When Se-site Sb (Sb(Se)) in MgAgSe2O6 (C2/m) (1 out of 6) is calculated with r2SCAN meta-GGA, the lattice parameter a is 8.458 Å, the b is 5.463 Å, the c-axis length is 6.415 Å, the average distance from the impurity site to the 3 nearest atoms is 1.955 Å and the change in average atomic volume is 0.867 %. We ran r2SCAN meta-GGA on YbSb2O4Br (P4/mmm) and found that its lattice parameter a is 3.723 Å, its c-axis length is 9.082 Å, its calculated density is 7.395 g cm⁻³, its mean NN distance is 2.279 Å and its mean separation ⟨d⟩ between bromine and its 20 closest neighbors is 3.560 Å. When Ni-site vanadium (site 1 of 2) in trilayer nickelate La438 (1 out of 6) is calculated with r2SCAN meta-GGA, the lattice parameter a is 3.975 Å, the c-axis length is 26.22 Å, the average distance from the impurity site to the 4 nearest atoms is 1.958 Å and the change in average atomic volume is 1.937 %. When Bi substituting for Al in Nb2AlC MAX phase (P63/mmc) (1 in 8) is calculated with r2SCAN meta-GGA, the lattice parameter a is 3.129 Å, the c-axis length is 13.97 Å, the average distance from the impurity site to the 12 nearest atoms is 3.030 Å and the change in average atomic volume is 1.645 %. When N-site C (C(N)) (site 6 of 8) in ordered Ga0.875Al0.125N (P3m1) (with 4.17% carbon) is calculated with r2SCAN meta-GGA, the lattice parameter a is 3.174 Å, the c-axis length is 20.73 Å, the average distance from the impurity site to the 4 nearest atoms is 1.956 Å and the change in average atomic volume is 0.476 %. When SiC (phase not stated) is measured, the density is 3.21 g/cm³ (pore-free). When SiC (P42/mnm) is calculated with r2SCAN meta-GGA, the lattice parameter a is 5.287 Å, the c-axis length is 3.075 Å, the calculated density is 3.098 g cm⁻³, the mean NN distance is 1.859 Å and the mean separation ⟨d⟩ between silicon and its 4 closest neighbors is 1.882 Å. We ran GGA-PBEsol on Ca2PdIn8 (P4/mmm) and found that its lattice parameter a is 4.667 Å and its c-axis length is 12.01 Å. When K substituting for Tl in TlSn2Br5 (Fmmm) (1 in 4) is calculated with GGA-PBEsol, the lattice parameter a is 11.54 Å, the b is 11.54 Å, the c-axis length is 14.28 Å, the average distance from the impurity site to the 10 nearest atoms is 3.490 Å and the change in average atomic volume is 0.427 %. We ran HSE06 hybrid DFT on In2AlN3 (I-4m2) and found that its lattice parameter a is 3.366 Å, its c-axis length is 14.39 Å, its calculated density is 6.080 g cm⁻³, its mean NN distance is 2.036 Å and its min. internuclear distance is 1.935 Å. Measurements on K2H6PbO6 (R-3) find a = 6.621, c = 12.975 Å (diffraction). We ran r2SCAN meta-GGA on K2H6PbO6 (R-3) and found that its lattice parameter a is 6.647 Å. We ran r2SCAN meta-GGA on Nb-site Li (Li(Nb)) in Mg3Nb6O11 (P-3m1) (1 out of 12) and found that its lattice parameter a is 6.018 Å, its c-axis length is 7.425 Å, its average distance from the impurity site to the 5 nearest atoms is 2.101 Å and its change in average atomic volume is -1.125 %. We ran r2SCAN meta-GGA on Sn-site Ga (Ga(Sn)) (site 1 of 2) in ordered Mg0.5Hg0.5SnAs2 (I-4) (1 out of 8) and found that its lattice parameter a is 6.076 Å, its c-axis length is 11.97 Å, its average distance from the impurity site to the 4 nearest atoms is 2.469 Å and its change in average atomic volume is -1.515 %. We ran r2SCAN meta-GGA on ScFeCo2C (P4/mmm) and found that its lattice parameter a is 3.811 Å, its c-axis length is 3.806 Å, its calculated density is 6.930 g cm⁻³, its mean NN distance is 2.062 Å and its mean separation ⟨d⟩ between iron and its 2 closest neighbors is 1.903 Å. When Y4PdCu2Zn (R-3m) is calculated with r2SCAN meta-GGA, the lattice parameter a is 4.945 Å, the c-axis length is 24.25 Å, the calculated density is 6.348 g cm⁻³, the mean NN distance is 2.992 Å and the min. internuclear distance is 2.968 Å. We ran rev-vdW-DF2 on WReO6 (Amm2) and found that its lattice parameter a is 3.768 Å, its b is 3.786 Å, its c-axis length is 14.10 Å, its calculated density is 7.695 g cm⁻³, its mean NN distance is 1.819 Å and its average interlayer spacing is 7.049 Å. We ran r2SCAN meta-GGA on Ag15InSn4 (P4/mmm) and found that its lattice parameter a is 4.188 Å and its c-axis length is 21.42 Å.